Calculated properties

columbium (Im-3m, No. 229), He interstitial at the 1/2⟨111⟩ screw dislocation, 1/2⟨111⟩ dislocation, line along ⟨111⟩, one defect every 8.5 Å along the dislocation / PBEsol / bulk value of the shortest He bond length: 1.99 Å / Löwdin charge of He in the bulk: 0.24 e